DFT results

| Formula | Theory | Remark | Result |
|---|---|---|---|
| non-crystalline lanthanum titanium hafnium oxide (Ti/(La+Ti+Hf) = 0.18, Hf/(La+Ti+Hf) = 0.1) | r2SCAN+rVV10 | a learned potential made the glass | density 6.163 g/cm³; Young's modulus 88.0 GPa; mean coordination of the cations 6.37; mean bond length 2.357 Å; formation energy -3.68 eV/atom |
| non-crystalline Ga–Ge–Si–S (15 at.% Ga, 34 at.% Ge, 11 at.% Si and 40 at.% S) | HSE06 | a learned potential made the glass | calculated gap without tail states 1.93 eV |
| non-crystalline zirconium titanium lanthanum oxide (Ti/(Zr+Ti+La) = 0.34, La/(Zr+Ti+La) = 0.09) | r²SCAN | a learned potential made the glass | static dielectric constant 24.9 |
| amorphous Hf50Mg26Al24 oxynitride with 50% N | r2SCAN with HSE06's shift | a learned potential made the glass | calculated Tauc gap 3.43 eV; refractive index at 633 nm 2.237 |
| non-crystalline BSiON (19 at.% B, 19 at.% Si, 52.7 at.% O and 9.3 at.% N) | r2SCAN with HSE06's shift | a learned potential made the glass | calculated Tauc gap 5.91 eV; refractive index at 633 nm 1.563 |
| non-crystalline HfLuON (31.8 at.% Hf, 5.6 at.% Lu, 43.8 at.% O and 18.8 at.% N) | r2SCAN+rVV10 | a learned potential made the glass | density 9.870 g/cm³; Young's modulus 160 GPa; mean coordination of the cations 6.05; mean bond length 2.148 Å; formation energy -3.11 eV/atom |
| non-crystalline Ge–As–Se (14 at.% Ge, 20 at.% As and 66 at.% Se) | r2SCAN with HSE06's shift | a learned potential made the glass | refractive index at 1550 nm 2.613 |
| non-crystalline HfAlON (36.2 at.% Hf, 2.7 at.% Al, 30.6 at.% O and 30.6 at.% N) | r2SCAN+rVV10 | a learned potential made the glass | density 9.756 g/cm³; Young's modulus 167 GPa; mean coordination of the cations 5.80; mean bond length 2.125 Å; formation energy -2.65 eV/atom |